Calculations on Rh2AuGa [No. 123] with r2SCAN yield a mean Bader charge (Rh) of -0.27 e, a mean Bader charge (Au) of -0.18 e and a mean Bader charge (Ga) of 0.71 e.
With r2SCAN, we obtain for PrNdN2 [No. 166] an electron density of states mass of 0.36 m_e, an effective density of conduction states at 300 K of 5.3e+18 per cm³, a distance to the next conduction band of 4.89 eV, a hole mass of 0.42 m_e, a hole density of states mass of 1.3 m_e and an effective density of valence states at 300 K of 3.6e+19 per cm³.